Calculated properties

[r2SCAN + SOC] C5H7N3O4 (space group P-1): valence-band spin splitting = 0.00 meV, linear spin-splitting coefficient for holes = 0.00 eV Å, conduction-band spin splitting Δc = 0.00 meV, linear spin-splitting coefficient of the conduction band = 0.00 eV Å
[r2SCAN + SOC] C6H8CaN2O8S2 (space group P-1): valence-band spin splitting = 0.00 meV, linear spin-splitting coefficient for holes = 0.00 eV Å, conduction-band spin splitting Δc = 0.00 meV, linear spin-splitting coefficient of the conduction band = 0.00 eV Å
[r2SCAN + SOC] InO (space group I4/mmm): valence-band spin splitting = 0.00 meV, linear spin-splitting coefficient for holes = 0.00 eV Å, conduction-band spin splitting Δc = 0.00 meV, linear spin-splitting coefficient of the conduction band = 0.00 eV Å
[r2SCAN + SOC] perovskite CsCaH3 (space group Pm-3m): valence-band spin splitting = 0.00 meV, linear spin-splitting coefficient for holes = 0.00 eV Å, conduction-band spin splitting Δc = 0.00 meV, linear spin-splitting coefficient of the conduction band = 0.00 eV Å